Computed values

According to r2SCAN + defect scattering theory, a complex of C at an interstitial site and a vacancy (C_i–V_Ir) in Ir (space group No. 225) has a dρ_0/dc (c → 0) of 5.36 μΩ cm per at.%.
According to B3LYP-D4/C-PCM with 12 explicit outer waters, [LaCl2(OH)(H2O)4](aq) (singlet complex with a pentagonal-bipyramidal structure) has an average first-shell La–Cl distance of 3.045 Å, an average lanthanum–hydroxide bond distance of 2.355 Å, a mean bond length ⟨La–O_w⟩ of 2.629 Å, a number of hydrogen bonds donated to outer-sphere water molecules of 7 and a H-bond count with outer waters (solute as acceptor) of 8.
At the r2SCAN+rVV10 level, a C atom (in a molecule with no bond to the surface; bonded to H, O and C) of intact adsorbed benzaldehyde on dimerized Si(100) (2×1) fully covered by OH/H pairs, one per dimer, with the OH groups in line along one side of the row (surface coverage 0.85 nm⁻²) (remark: the surface is metastable, as it has a lower form; at best metastable, as a reacted form is lower) shows a bond distance R(C–H) of 1.10 Å, a bond distance R(C–O) of 1.23 Å, a bond distance R(C–C) of 1.45 Å and a Δz above the uppermost heavy atom of the adsorbate-free surface of 1.5 Å.
According to HSE06 on r2SCAN+rVV10 geometries, vacancy-compensated Er-doped HfO2 (monoclinic, P21/c) with 6.25% Er on cation sites and 1.56% vacancies on O sites (polar-phase (111) in-plane lattice, ε_∥ = 0%, this phase in its lowest-energy epitaxial orientation, single quasirandom Hf30Er2O63 supercell) (remark: not checked against measurements; the monoclinic phase is strongly distorted) has a ΔE relative to the polar Pca2_1 film of 8.5 meV per formula unit.
According to r2SCAN with semicore states, an O atom (bonded to 4 In at 2.18 to 2.25 Å) in a-InZnO (In:Zn = 1:2) (pristine, quenched model 5) (remark: such values missed their lab check; a learned potential made the glass) has a ¹⁷O quadrupole coupling C_Q (eQV_zz/h) of 1.87 MHz.
At the RPBE//r2SCAN+rVV10 level, the reaction O-H* + SiCl4 → O-SiCl3* + HCl (first ligand exchange) on hydroxylated monoclinic HfO2 (-111) with terminal OH, bridging OH and H2O densities of 2.3, 2.3 and 2.3 nm⁻² respectively (simulation box cross-sectional area: 1.31 nm2) (remark: not checked against measurements; other bonds change too) shows a ΔE_rxn (separated reactants → separated products) of 0.53 eV.
At the optB88-vdW//rev-vdW-DF2 level, CH3OH* → CH3* + OH* on Si/Ti-terminated Ti5Si3(0001) (remark: not checked against measurements; the program warned about an electronic state) shows a reaction energy with each species adsorbed separately of -3.18 eV.
At the PBE0-D3(BJ)//ωB97X-D3(BJ) (ωB97X-V for some structures) level, the vapor-phase ligand metathesis of WHBr4 with BH3 giving WH2Br3 and BH2Br (remark: not checked against measurements; a far lower saddle may exist; strong spin-orbit coupling is left out) shows a transition-state enthalpy at 298 K relative to the separated reactants, doublet path, step 2 of 2 of -48.8 kJ/mol.
According to RPBE//rev-vdW-DF2, Rh(hfac)(CO)2* → Rh(hfac)(CO)* + CO* on Rh(111) + 11.4 Al/nm² (1.57 nm² cell, hfac: hexafluoroacetylacetonate) (remark: the layer has a lower arrangement that the search missed; the surface itself rearranges; the search may have missed a lower arrangement of the layer; it binds differently on the clean surface) has an E_TS(covered) − E_TS(clean), both relative to the gas phase of -2.55 eV.
At the hybrid DFT (HSE06) level, Fe at an interstitial site (Fe_i) in wurtzite GaN (lowest-energy structure on the migration pathway) (remark: a rival form or path lies close; the supercell may bias an open shell's anisotropy; not checked against measurements) shows a lowest eigenvalue of the elastic dipole tensor in charge state +1, with the Fermi level at the VBM (positive for lattice expansion) of 17.0 eV, a middle of the three eigenvalues of the elastic dipole P, charge state q = +1, Fermi level pinned at the VBM, P > 0 for expansion of 18.6 eV and a highest elastic dipole principal value for the defect with charge +1, Fermi level at the top of the valence band (expansion positive) of 21.0 eV.
According to PBEsol on HSE06 geometries, a complex of Hf on the La site and Zr on the La site (HfLa–ZrLa) in hexagonal La2O3 (space group No. 164) (charge +1, spin 1/2, about Cs symmetry, nucleus: Zr with 5 O at 2.05 to 2.16 Å, part of the defect and with the most spin) (remark: this charge is never the stable one; the isotropic part is numerically unsure by about 3 MHz; the isotropic part lacks core polarization) has an isotropic ⁹¹Zr HFCC of -4.50 MHz.
At the HSE06-D3(BJ)//r2SCAN+rVV10 with a ωB97M-V cluster correction level, the reaction O-SiHCl2* + OH → O-SiCl2* + H2O (hydrogen abstraction by a radical; following O-H* + SiHCl3 → O-SiHCl2* + HCl; the grafted Si is bonded to one O of the surface) on α-cristobalite SiO2(101) with 4.9 single silanols per nm² (1.63 nm² cell) (remark: not checked against measurements; a higher saddle may lie on the way; depends by tenths of an eV on whether the radical is hydrogen-bonded; depends on whether the radical takes a hydrogen bond; the saddle covers only a later part of the step; the saddle covers only part of the step) shows a reverse barrier from the adsorbed products of 1.24 eV.
At the rev-vdW-DF2//r2SCAN+rVV10 level, the reaction Y* + 3 F* + CH4(g) → YF2(CH3)(g) + HF(g) at the added Y atom (originally bonded to 6 F) on YF3(010) carrying one additional YF3 formula unit (periodic surface cell, 1.66 nm² in area) (remark: r2SCAN+rVV10 missed its lab check on which materials etch) shows an overall reaction energy, normalized per atom removed of 5.67 eV.
At the RPBE level, a single W adatom on Mo(110) with 0.25 ML Zr substituted into the top layer (remark: not checked against measurements; the added element's arrangement is assumed) shows a hopping diffusion barrier E_hop along the lowest-barrier direction of 2.025 eV.
According to PBEsol on HSE06 geometries, a complex of Ga on the Al site and an Al monovacancy (GaAl–VAl) in θ-Al2O3 (space group No. 12) (charge -2, spin 1/2, on the Al site with 4 O at a mean 1.77 Å and the Al site with 4 O at a mean 1.77 Å, about C1 symmetry, nucleus: Al with 6 O at 1.81 to 2.09 Å, part of the defect, 6.33 Å from the atom with the most spin) has a ²⁷Al nuclear quadrupole coupling constant (NQCC) of -11.0 MHz and a Voronoi spin population of the atom of 0.000 electrons.
According to r2SCAN on HSE06 geometries, S on the O site (SO) in ordered Hf0.5Zr0.5O2 (space group No. 7) (polar orthorhombic polymorph, (001) planes occupied alternately by hafnium and zirconium, net charge +1, electron spin 1/2, at the oxygen position averaging 2.11 Å from 2 Hf and 1 Zr, symmetry close to C1) (remark: this charge is never the stable one) has a total spin population on the Hf atoms of -0.01 electrons, a total spin population on the O atoms of 0.40 electrons, a total spin population on the S atoms of 0.61 electrons and a total spin population on the Zr atoms of -0.01 electrons.